Computed values

Compound	Symmetry	System	Functional	Remark	Change in relaxed work of separation per Cd atom (bulk-to-surface segregation energy, negative if embrittling) [eV]	Relative change in relaxed W_sep vs. the pure crystal [%]
Cu	Fm-3m	cleavage fracture on a (100) plane decorated with Cd_Cu substitutional defects, Cd areal density 3.92 nm⁻², i.e. 1 per 4 in-plane primitive cells, uncharged cell, interlayer spacing 1.79 Å at the cut	RPBE on rescaled r²SCAN geometries	the same calculation in r2SCAN missed its lab check	-0.90	-21.4
Rh	Fm-3m	cleavage fracture on a (111) plane decorated with Cd_Rh substitutional defects, Cd areal density 4.0 nm⁻², i.e. 1 per 4 in-plane primitive cells, uncharged cell, interlayer spacing 2.19 Å at the cut	r²SCAN+rVV10 on r²SCAN geometries	the same calculation in r2SCAN missed its lab check; r2SCAN probably overstates the clean faces' magnetism	-1.22	-14.6